Simulation summary

InGaSe₂, 2D sheet, two layers, turned 180°, Se over Se | r2SCAN+rVV10 (remark: doubtful) | valence band maximum below the vacuum level 6.2 eV
trigonal HgPbMg₂Se₄ [P3m1, #156], 2 + 2 superlattice | PBEsol (remark: doubtful) | hole effective mass (harmonic mean over directions) 0.258 mₑ
CdHg2STe2 [P3m1] | PBE | formation energy from the elements -0.3 eV atom⁻¹
GaAlAsP [R3m], 2 + 2 superlattice | GFN1-xTB (tight binding) | V/N 22 Å^3/atom